First-principles data

Calculations on Sc6C2PSe3 [C2/m] with r²SCAN yield a width of the hyperbolic frequency range of 0.02 eV and an avg. Im ε_inter for λ from 800 to 2500 nm of 0.83.
With r²SCAN, we obtain for Sc8P4Se3 [C2/m] a dip position in the reflection spectrum of 570 nm and a minimum reflectance of the dip of 26 %.
Calculations on Mn7WP12O48 [P1] with HSE06 yield a calculated energy gap for one spin direction of 3.15 eV.
With r2SCAN+rVV10, we obtain for Cd2Fr3Cl7 [I4/mmm] a zz component of the Cd electric-field-gradient tensor in its principal axis system of -2.56 ×10²¹ V/m² and an EFG asymmetry parameter η at the Cd site of 0.00.
Calculations on Li3Pa3VSe8 [R-3m] with r²SCAN yield a volume per atom of 24.4 Å3/atom.
Calculations on Ag4TeS [C2/c] with r²SCAN yield a zz component of the Te electric-field-gradient tensor in its principal axis system of 15.6 ×10²¹ V/m², an EFG asymmetry parameter η at the Te site of 0.65, a zz component of the S electric-field-gradient tensor in its principal axis system of -6.84 ×10²¹ V/m², an EFG asymmetry parameter η at the S site of 0.42, an absolute value of eQV_zz/h at the sulfur nucleus of 11.5 MHz and a highest zero-field quadrupole resonance frequency of the S nuclei of 5.90 MHz.
With r2SCAN+rVV10, we obtain for Rb3TaTe4 [I-43m] an average QTAIM atomic volume of Rb of 30.9 Å³, an average QTAIM atomic volume of Ta of 19.0 Å³ and an average QTAIM atomic volume of Te of 55.3 Å³.
Calculations on Ga2Fe2La2C [C2/m] with r²SCAN yield a ρλ figure of merit along the worst transport axis of 316 ×10⁻¹⁶ Ω m².
Calculations on AlBiO3 [R-3c] with r²SCAN yield a basal-plane hole effective mass of 1.2 m_0 and a hole eff. mass (c direction) of 0.87 m_0.
Calculations on IrHf6Te2 [P-62m] with r²SCAN yield a formation enthalpy of -0.62 eV atom⁻¹.
Calculations on La2SeS2 [Cmc21] with r2SCAN+rVV10 yield a shear elastic modulus of 33.6 GPa, an E of 87.4 GPa, a Poisson's ratio ν of 0.30, a volumetric mass density of 5.41 g/cm³, a bulk modulus B of 72.4 GPa and a universal anisotropy of 0.12.
Calculations on Re2Ce3N6 [I4/mmm] with r²SCAN yield a distance between the nearest rhenium and nitrogen atoms of 1.96 Å and a distance between the nearest cerium and nitrogen atoms of 2.21 Å.